DFT results

Crystal & Symmetry & Case & Functional & Result \\
\hline
(0001) trigonal Hf$_3$C$_2$As$_2$ surface & #164 & - & r2SCAN & surface energy 0.17 J/m² \\
triclinic YBi$_{11}$W$_4$Te$_4$O$_{42}$ & #1 & neutral vacant oxygen site, at the O-rich extreme & r2SCAN+U & defect formation energy 1.48 eV \\
monoclinic niobium vanadium sulfide (Nb$_2$VS$_4$) & #11 & - & r2SCAN & cell volume per atom 19.1 Å³/atom \\
monoclinic Cs$_2$SiSb$_2$ & #15 & - & HSE06 & calculated smallest direct gap 1.59 eV; bandgap calculated with spin–orbit coupling (SOC) 1.24 eV \\